Computed values

| crystal | space group | theory | lattice parameter a [Å] | c-axis lattice parameter [Å] | measured |
|---|---|---|---|---|---|
| MnPt | No. 123 | r2SCAN | 2.834 | 3.659 | a = 2.83, c = 3.665 Å (L1_0, primitive tetragonal cell) |